Simulation summary

With PBE0-D3(BJ)//ωB97X-D3(BJ), we obtain for the gas-phase ion-pair formation e⁻ + GaMePh → GaPh⁺ + CH3⁻ + e⁻ (remark: not checked against measurements) a thermodynamic threshold (T = 0 K) of 9.02 eV.
Calculations on the band of the N-H stretch of NH2 bonded to Hf and Si (the lower in wavenumber of 2 such; one mode per cell) at the reacting site after the step N-H* + HfCl4 → N-HfCl3* + HCl on low-cristobalite SiO2(101) (NH2 coverage: 4.9 nm⁻²) (1.6 nm² per periodic cell) with rev-vdW-DF2 (remark: not checked against measurements; one of several forms of this termination; the product may have lower forms) yield an IR intensity per cell with the field normal to the surface of 0.2 km/mol.
Calculations on a vacancy of W in free-standing monolayer WSe2 (2H) under 2% biaxial compression with dielectric-dependent range-separated hybrid r2SCAN (remark: such values missed their lab check) yield a (+1/0) CTL above the VBM of 0.38 eV, a donor ionization energy (+1/0) of 2.28 eV, an ε(+1/0) − E_vac of -5.32 eV, an acceptor ionization energy (0/-1) of 1.42 eV, a (0/-1) CTL below the CBM of 1.24 eV and an ε(0/-1) − E_vac of -4.28 eV.
Calculations on a Zn atom (bonded to 4 O; 2.51 Å from the defect) at interstitial H (charge +1; as a hydroxyl; nearest metals Zn at 2.3 Å, Zn at 2.4 Å, Zn at 2.5 Å, In at 2.5 Å and In at 2.7 Å) in glassy InGaZnO4 with DFT (r2SCAN) (remark: such values missed their lab check; a learned potential made the glass; the sign means little, as η is near 1) yield a ⁶⁷Zn quadrupolar coupling constant C_Q of 15.6 MHz and an EFG asymmetry parameter η of 0.93.
Calculations on the N_Nb defect 4.1 Å beneath the Si-terminated (10-12) surface of NbSi2 (structural relaxation displaces nitrogen from the site) with rev-vdW-DF2 yield a Δz of N from the topmost clean-surface atoms (positive outward) of -2.97 Å, a N displacement from the ideal lattice site of 1.48 Å, a nearest-neighbor N–Si distance of 1.76 Å, an atoms-in-molecules (AIM) charge of nitrogen of -1.94 e and a maximal displacement magnitude among host atoms of 0.27 Å.
With DFT (PBEsol), we obtain for polar orthorhombic (Pca21) ZrO2 with Ce on 6.25% of the cation sites ((001) film, εxx = εyy = -2%, single SQS cell (Zr30Ce2O64), lowest unconstrained switching pathway found, 32 f.u. switched) (remark: not checked against measurements) an activation barrier for ferroelectric switching of 27.3 meV per formula unit.
With dielectric-dependent range-separated hybrid r2SCAN, we obtain for S adsorbed on free-standing monolayer 1T-PtS2 (remark: the defect holds the carrier little better than the perfect sheet does; a charge is only barely stable; such values missed their lab check) an acceptor ionization energy (0/-1) of 3.04 eV, a (0/-1) CTL below the CBM of 0.12 eV and an ε(0/-1) − E_vac of -4.23 eV.
Calculations on the gas-phase dissociation MoOCl(OMe) → MoCl(OMe) + O with ωB97M-V//ωB97X-D3(BJ) (remark: not checked against measurements) yield a bond dissociation energy at 0 K of 6.61 eV.